Calculated properties

Formula  Space group  Functional  Result
Cu15Pr2Li2  R-3m, rhombohedral  r²SCAN  Ep,mid/Ep,max of the three principal plasma energies 0.69; flat-surface absorptance averaged over the solar spectrum 27 %; daylight transmittance at a film thickness of 200 nm 0.00 %; −ε′/ε″ (555 nm) 0.71; reflectivity at 555 nm 62 %; polarization contrast in reflectance at 555 nm 12 points
SnGa4Sb2Te  I-4, tetragonal  r²SCAN  atomic volume 29.4 A^3/atom
GaNb4C3  P6_3/mmc, hexagonal  r2SCAN+rVV10  Ep,mid/Ep,max of the three principal plasma energies 1; flat-surface absorptance averaged over the solar spectrum 44 %; daylight transmittance at a film thickness of 200 nm 0.00 %; −ε′/ε″ (555 nm) 0.00; reflectivity at 555 nm 59 %; polarization contrast in reflectance at 555 nm 10 points
Ga3AlBi4  P-43m  HSE06  heat of formation -0.04 eV/atom
ScKSe2  R-3m, rhombohedral  r²SCAN  G-modulus 29 GPa; Young's modulus 71 GPa
IrOsSc2  Fm-3m, cubic  r²SCAN  atomic volume 16.4 A^3/atom
ZrPbO4  I4_1/a, tetragonal  r²SCAN  bulk modulus B0 172 GPa
Bi8Te3  R-3m  r2SCAN+D4  density 8.75 g/cm³; E_compound − E_competing phases 6 meV per atom; D(EF) 0.05 per eV per atom